- zinc-blende GeSi in F-43m, #216, interstitial manganese, an ordered alloy, charge +2, spin 5/2, about Td symmetry, nucleus: Si with 4 Ge at 2.40 Å, 6.07 Å from the atom with the most spin, mean of 12 alike: HSE06 (remark: the isotropic part lacks core polarization) isotropic ²⁹Si hyperfine coupling a -0.34 MHz, axial ²⁹Si hyperfine coupling b (A∥ = a + 2b) -0.16 MHz
- diamond cubic silicon, substitutional sulfur atom neighboring a substitutional sulfur atom, charge +1, spin 1/2, about D3d symmetry, nucleus: Si with 1 S at 2.30 Å and 3 Si at 2.33 to 2.36 Å, with the most spin, mean of 6 alike: HSE06 (remark: probably depends on the cell's size; sensitive to the k-mesh; the isotropic part lacks core polarization) isotropic ²⁹Si hyperfine coupling a -15.4 MHz, axial ²⁹Si hyperfine coupling b (A∥ = a + 2b) -4.77 MHz